{"compound": "K3Ta2NbO9", "space_group": "P4/mmm, tetragonal", "system": "+2.25% shear strain between [100] and [001]", "method": "DFT (PBEsol)", "min. optical phonon freq. at Γ (imag. as negative) [cm-1]": -167.1}
{"compound": "IrSe2", "space_group": "P-3m1", "method": "PBE+D3(BJ)", "min. optical phonon freq. at Γ (imag. as negative) [cm-1]": 151.9}
{"compound": "Ca2TiNbO6", "space_group": "P4/mmm, tetragonal", "method": "MACE-MPA-0 (machine-learned potential)", "min. optical phonon freq. at Γ (imag. as negative) [cm-1]": -114.8}
{"compound": "wurtzite GaAs", "system": "-2.4% uniaxial strain along [1-100]", "method": "PBEsol+D3(BJ)", "min. optical phonon freq. at Γ (imag. as negative) [cm-1]": 50.03}
{"compound": "TiGe", "space_group": "P63/mmc", "method": "r2SCAN meta-GGA", "min. optical phonon freq. at Γ (imag. as negative) [cm-1]": 115.9}
{"compound": "CoAgCu2", "space_group": "C2/m, monoclinic", "method": "MACE-MPA-0 (machine-learned potential)", "min. optical phonon freq. at Γ (imag. as negative) [cm-1]": 93.45}
{"compound": "Mg2SeTe", "space_group": "R3m, rhombohedral", "method": "DFT (PBEsol)", "min. optical phonon freq. at Γ (imag. as negative) [cm-1]": 44.07}
{"compound": "In4P2AsSb", "space_group": "R3m, rhombohedral", "method": "PET-OMat-S (machine-learned potential)", "min. optical phonon freq. at Γ (imag. as negative) [cm-1]": 34.05}